Task: estimate the r²SCAN+rVV10 result for Fm-3m TiN(100) on R3m InSe(0001) (remark: this method failed a lab check: work of separation).
Answer: work of separation 0.520 J/m²